Simulation summary

| Compound | Symmetry | System | Method | Remark | E_form [eV/atom] |
|---|---|---|---|---|---|
| hexagonal TaSiC2 | P63mc, hexagonal | - | DFT-PBE | - | 0.06 |
| trigonal AlB5N5P | P3m1, trigonal | - | DFT (LDA) | doubtful: it includes the strain energy of another functional's geometry | -0.52 |
| monoclinic ordered Ta0.5Nb0.5Bi | Cm, monoclinic | - | r²SCAN+SOC | - | 0.44 |
| HgZnSTe | P3m1 | - | PET-OMat-S (machine-learned potential) | - | -0.32 |
| monoclinic NiPdSi2 | P21/m, monoclinic | - | WC | - | -0.53 |
| lacunar spinel AlV4S8 | F-43m, cubic | - | DFT-PBE | - | -0.99 |
| InGaS2 | - | sheet | SevenNet-l3i5 (machine-learned potential) | - | -0.57 |
| orthorhombic In2NSb | Pmn21, orthorhombic | - | DFT-PBE | - | 0.19 |